crystal	case	functional	remark	vertical optical emission energy, conduction band to defect, charge +2 before capture [eV]	vertical absorption energy for exciting an electron from the defect at charge +1 to the conduction band [eV]
monoclinic HfO$_2$	complex formed by a substitutional Zr impurity at the Hf site and an O vacancy, on the O site with 3 Hf neighbours at a mean 2.08 Å, net spin 0 μB at charge +2 and 1 μB at charge +1	HSE	such energies were too low in their lab check	0.92	3.34